optB88-vdW//rev-vdW-DF2 gives the reaction Ru(PhEt)(chd)* → Ru(cyclo[CH2CHCHCHCHCH])(PhEt)* + H* on Ru(0001) (PhEt: ethylbenzene, chd: 1,3-cyclohexadiene) (remark: the same calculation in rev-vdW-DF2 missed its lab check) a transition-state energy relative to the adsorbed reactant of 1.04 eV and an E_TS − E(gas-phase reactant) of -0.81 eV.
RPBE//rev-vdW-DF2 gives the reaction MoH2(EtCp)* → MoH(EtCp)* + H* on Mo(110) (remark: the top lies below the separated reactants or products) a transition-state energy relative to the adsorbed reactant of 0.41 eV.